First-principles data

Task: estimate the HSE06 hybrid DFT result for NiCu in R-3m.
Answer: calculated band gap 0.00 eV

Q: What does HSE06 hybrid DFT give for NiGeO3 in R-3?
A: The calculated band gap is 4.74 eV.

Task: estimate the HSE06 hybrid DFT result for NaSrSCl in R3m.
Answer: calculated band gap 4.32 eV

Task: estimate the TM result for LiPd2Au9 in P-3m1.
Answer: calculated band gap 0.00 eV

Task: estimate the B1WC result for Ga4CN2O in I-42m (fixed Al4CN2O cell).
Answer: calculated band gap 3.23 eV

Q: What does r2SCAN+D3(BJ) give for RhInBr6 in C2?
A: The calculated band gap is 1.80 eV.

Q: What does HSE06+D3(BJ) give for Nb2SnSe6 in P-3m1?
A: The calculated band gap is 0.00 eV.

Q: What does r2SCAN meta-GGA give for KCoSe2 in R3m?
A: The calculated band gap is 0.98 eV.

Q: What does B1WC give for SrThBr6 in R-3 (+2% biaxial strain in (0001), no Poisson relaxation)?
A: The calculated band gap is 5.48 eV.

Q: What does PBE0 give for Cs2ThBr5I in I4mm (uniaxial strain ∥ [100]: +1.6%)?
A: The calculated band gap is 5.58 eV.

Task: estimate the evGW@r2SCAN result for TiRhAs in F-43m.
Answer: calculated band gap 1.39 eV

Q: What does DD-RSH-CAM give for LuScTe2BrCl in Pmm2?
A: The calculated band gap is 1.71 eV.

Q: What does GW (G₀W₀@HSE06) give for GeSi3 in Cmcm (under biaxial strain of -0.75% in the (001) plane)?
A: The calculated band gap is 1.08 eV.

As measured, GeO2 (rutile, P42/mnm) has a band gap of 4.6 eV.
Q: What does HSEsol give for germania (GeO2) in I-4m2?
A: The calculated band gap is 5.73 eV.

Q: What does GGA-PBEsol give for IrPt3 in Pm-3m?
A: The calculated band gap is 0.00 eV.

Q: What does DFT-LDA give for NaBeP in P63/mmc?
A: The calculated band gap is 1.30 eV.

Q: What does WC give for Ba2SrCaO4 in P2/m (+5.4% [100]/[010] shear strain)?
A: The calculated band gap is 2.22 eV.

Task: estimate the DFT-LDA result for HfGaSb in P4/nmm.
Answer: calculated band gap 0.00 eV

Q: What does GGA-PBEsol give for Mg3CuNi2In3 in P-62m?
A: The calculated band gap is 0.00 eV.

Q: What does HSE06 hybrid DFT give for Al5P4Sb in Cm (fixed Ga5P4Sb cell)?
A: The calculated band gap is 1.25 eV.

Q: What does BEEF-vdW give for MgGaPd2 in Fm-3m?
A: The calculated band gap is 0.00 eV.

Task: estimate the mBJ result for PdTl2F6 in Fm-3m (-2.25% uniaxial strain along [110]).
Answer: calculated band gap 2.40 eV

Q: What does optB88-vdW give for Y3GaSe2 in Immm (under biaxial strain of -1% in the (001) plane)?
A: The calculated band gap is 0.00 eV.

Q: What does DD-PBE0 give for ZnCdSi2As4 in I-4?
A: The calculated band gap is 1.34 eV.

Task: estimate the HSE06 hybrid DFT result for NbPd4 in I4/m.
Answer: calculated band gap 0.00 eV

Task: estimate the M06-SX result for LiScSnPbO6 in R3.
Answer: calculated band gap 3.40 eV

Task: estimate the WC result for CsRb2MgBr5 in Immm.
Answer: calculated band gap 3.80 eV

Q: What does MN12-SX give for Mg2HgZn2Te5 in R3m (at 2 GPa)?
A: The calculated band gap is 1.55 eV.

Q: What does HISS give for HgGaAlS3Se in P1 (-3% biaxial strain in the (010) plane, other dimensions held)?
A: The calculated band gap is 3.09 eV.

Task: estimate the HSE12 result for Ti4C3N in P4/mmm.
Answer: calculated band gap 0.00 eV

Task: estimate the evGW@r2SCAN result for GePtS2Se2 in Imm2.
Answer: calculated band gap 1.28 eV

Q: What does HSE06 hybrid DFT give for Mg2ZnO3 in I4/mmm (uniaxial strain ∥ [001]: +0.8%)?
A: The calculated band gap is 4.21 eV.